{"formula": "diamond cubic Si", "case": "interstitial Ta (Ta(i)), charge +1, spin 1, about C3v symmetry, nucleus: Ta with 10 Si at 2.44 to 2.81 Å, part of the defect and with the most spin", "xc": "r²SCAN on HSE06 geometries", "remark": "the ground state is unsure; sensitive to the k-mesh", "net spin on the atom (in its Voronoi cell) [electrons]": 0.642}